First-principles data

Li2NbBiO6 (R3) was studied in PBE, where its crystallographic density Dx equals 5.557 g/cm^3, its mean nearest-neighbor separation equals 2.031 Å, its a equals 5.404 Å, its c-axis lattice parameter equals 14.60 Å and its average nearest-neighbor distance at the 6-coordinate Bi site equals 2.155 Å.
Within PBE, a 2D sheet of GeBi2Te4 is found to have an EA of 4.24 eV.
Within PBE, NiAs-type CrAs is found to have a density of states within about 0.2 eV of the Fermi energy of 0.583 states/eV per atom, a mean carrier speed at the Fermi energy of 3.900 10⁵ m/s, a degree of spin polarisation around EF of 22.69 % and a maximum spin magnetic moment on a single atom of 2.339 μB. Experiment gives CrAs (MnP type, Pnma) an ordered moment of 1.67 μB (for Cr, double helix).
ZnNaAgSnSe4 (C2) (at 2 GPa) was studied in r2SCAN (remark: doubtful), where its electron band mass equals 0.23 m0.